DFT results

Calculations on aqueous [MoO2(C2H2O4)(C2O4)(OH)]⁻ (distorted octahedral, singlet, ligand bound by 3 carboxyl O, protonated at carboxyl O ×2; ligand, in any protonation state: oxalate) with B3LYP-D4/C-PCM with no outer waters yield a shortest Mo–O(carboxyl) bond length of 2.044 Å, a d$_{max}$(Mo–O_carboxyl) of 2.556 Å, a shortest bond length from Mo to oxo of 1.692 Å, a longest bond length from Mo to oxo of 1.704 Å and a d(Mo–OH) of 1.946 Å.